{"compound": "AuNiSn₂", "space_group": "P6̄m2", "system": "-3.6% biaxial (0001) strain at constant perpendicular cell length", "method": "PBE", "mean NN distance [Å]": 2.602, "shortest Au–neighbor distance in the first coordination shell [Å]": 2.683, "longest Au bond length in the first coordination shell [Å]": 3.071}